Calculated properties

[DD-PBE0 on HSE06 geometries] wurtzite AlN (space group P63mc), Ca on Al's site next to Ca on Al's site, charge +1, spin 3/2, about C1 symmetry, nucleus: Al with 4 N at 1.85 to 1.90 Å, 3.54 Å from the atom with the most spin (remark: the ground state is unsure; the sign means little, as η is near 1): ²⁷Al C_Q = 6.41 MHz
[PBEsol on HSE06 geometries] alpha-Al2O3 (space group R-3c), Ca on Al's site, charge 0, spin 1/2, about C1 symmetry, nucleus: Al with 6 O at 1.80 to 2.15 Å, 1.86 Å from the atom with the most spin: ²⁷Al C_Q = -6.66 MHz, Voronoi spin population of the atom = -0.002 electrons
[r²SCAN on HSE06 geometries] orthorhombic Si₂N₂O (space group Cmc2₁, no. 36), pair made of aluminum substituting for silicon and oxygen on the nitrogen site, charge -1, spin 1/2, about C1 symmetry, nucleus: Al with 2 O at 1.71 to 1.74 Å and 2 N at 1.83 to 1.84 Å, part of the defect, 3.65 Å from the atom with the most spin (remark: this charge is never the stable one; the sign means little, as η is near 1): ²⁷Al C_Q = -2.84 MHz